[r2SCAN+rVV10] a single Al adatom at an A step (with a square microfacet) of Ni(111): adatom energy at the step bottom relative to the terrace = -1.025 eV
[DFT-PBEsol] single Au adatom at a step running parallel to the close-packed rows of Au(100): adatom energy at the step bottom relative to the terrace = -0.184 eV
[r2SCAN+rVV10] single Pt atom adsorbed at an A-type, square-microfaceted step of Al(111) (remark: the adatom is metastable, as it's lower once it enters or rearranges the surface): adatom energy at the step bottom relative to the terrace = -1.241 eV
[DFT-PBEsol] single Fe adatom at a densely packed step edge of W(110): adatom energy at the step bottom relative to the terrace = -0.408 eV
[DFT-PBEsol] single Co adatom at a densely packed step edge of Nb(110) (remark: functionals disagree on its spin): adatom energy at the step bottom relative to the terrace = -0.685 eV
[DFT-PBEsol] single Cr adatom at a densely packed step edge of Cu(100): adatom energy at the step bottom relative to the terrace = -0.556 eV
[DFT-PBEsol] single Rh atom adsorbed at an A-type, square-microfaceted step of Ag(111) (remark: the adatom is metastable, as it's lower once it enters or rearranges the surface): adatom energy at the step bottom relative to the terrace = -1.103 eV
[RPBE] single Pt atom adsorbed at an A-type, square-microfaceted step of Rh(111): adatom energy at the step bottom relative to the terrace = -0.926 eV
[RPBE] isolated Rh(ads) at step B (triangular microfacet) of Ir(111): adatom energy at the step bottom relative to the terrace = -0.815 eV
[DFT-PBEsol] single Bi adatom at a densely packed step edge of Pt(100): adatom energy at the step bottom relative to the terrace = 0.021 eV
[RPBE] single Cu atom adsorbed at an A-type, square-microfaceted step of Hf(0001) (remark: the slab's magnetism may be an artefact): adatom energy at the step bottom relative to the terrace = -0.363 eV
[RPBE] a single Bi adatom at an A step (with a square microfacet) of Zn(0001): adatom energy at the step bottom relative to the terrace = -0.837 eV